## NaCm(CO<sub>3</sub>)<sub>2</sub> (No. 26)
HSE06 results
calculated band gap: 6.27 eV

## SrNiUS4 (P21/m)
HSE06 results
calculated band gap: 0.00 eV

## paraelectric dipotassium selenate
HSE06 results
calculated band gap: 5.99 eV

## MoSAt (No. 216)
HSE06 results
calculated band gap: 1.23 eV

## GdPd2Ge (Pnma, #62)
r2SCAN results
calculated band gap: 0.00 eV

## YSr<sub>2</sub>AsO<sub>6</sub> (No. 148)
r2SCAN results
calculated band gap: 4.57 eV

## AuN2Te (P-1)
HSE06 results
calculated band gap: 1.47 eV

## MgHg4Te5 (I-4m2)
HSE06 results
calculated band gap: 0.49 eV

## Rh<sub>4</sub>La<sub>3</sub>CaO<sub>12</sub> (No. 6)
HSE06 results
calculated band gap: 0.00 eV

## HoTl<sub>3</sub>Sb<sub>2</sub>Se<sub>6</sub> (No. 12)
r2SCAN+rVV10 results
remark: 4f levels left out
calculated band gap: 0.83 eV

## Na2Mn2VSe4 (C2/m)
HSE06 results
calculated band gap: 2.60 eV

## Ni<sub>7</sub>Sr<sub>3</sub>N<sub>4</sub> (No. 71)
r2SCAN results
calculated band gap: 0.00 eV

## ZnFe<sub>2</sub>Sc<sub>8</sub> (No. 44)
r2SCAN results
calculated band gap: 0.00 eV

## FeNb<sub>2</sub>B<sub>2</sub> (No. 65)
r2SCAN results
calculated band gap: 0.00 eV

## Ir<sub>2</sub>Ge<sub>3</sub> (No. 167)
r2SCAN results
calculated band gap: 0.00 eV

## Cs2Pb(SO4)2 (R-3m)
HSE06 results
calculated band gap: 5.86 eV

## W<sub>2</sub>Gd<sub>2</sub>O<sub>9</sub> (No. 2)
r2SCAN results
calculated band gap: 3.44 eV

## SrCu3Pd4O12 (Im-3)
r2SCAN+U results
calculated band gap: 0.00 eV

## CoW (No. 166)
r2SCAN results
calculated band gap: 0.00 eV

## K3Re2NCl10 (I4/mmm)
HSE06 results
calculated band gap: 2.06 eV

## CuRb<sub>6</sub>F<sub>12</sub> (No. 148)
HSE06 results
calculated band gap: 3.02 eV

## ordered Rb1.5K0.5NaBi (P3m1)
HSE06 results
calculated band gap: 0.38 eV

## Ir<sub>2</sub>LaSrGe<sub>4</sub> (No. 38)
r2SCAN results
calculated band gap: 0.00 eV

## Fe<sub>2</sub>Sr<sub>3</sub>TeO<sub>9</sub> (No. 164)
HSE06 results
calculated band gap: 4.03 eV

## CoPbTlCl<sub>5</sub> (No. 15)
HSE06 results
calculated band gap: 4.12 eV

## Ta<sub>3</sub>AsP<sub>6</sub>O<sub>24</sub> (No. 146)
HSE06 results
calculated band gap: 3.97 eV

## La<sub>2</sub>Cs<sub>2</sub>Te<sub>3</sub>S (No. 156)
HSE06 results
calculated band gap: 2.13 eV

## PdAu6Sn (P-6m2)
r2SCAN results
calculated band gap: 0.00 eV

## SmPm<sub>4</sub>N<sub>5</sub> (No. 79)
HSE06 results
remark: 4f levels left out
calculated band gap: 0.65 eV

## Li<sub>3</sub>FrTe<sub>2</sub> (No. 12)
HSE06 results
calculated band gap: 3.15 eV

## ZnHgBaF<sub>6</sub> (No. 149)
HSE06 results
calculated band gap: 4.97 eV

## hafnium titanate (No. 1)
r2SCAN results
calculated band gap: 3.40 eV
observed: HfTiO4 (orthorhombic, Pbcn): optical gap = 3.42 eV (film, annealed, indirect allowed transition, XPS Hf:Ti 0.38:0.62, optical absorption)